First-principles data

Crystal	Symmetry	Method	Average high-frequency dielectric constant	n_avg (long-wavelength limit, mean over directions)
Be4 C3 N8 Si1	No. 5	GGA-PBEsol	3.941	1.985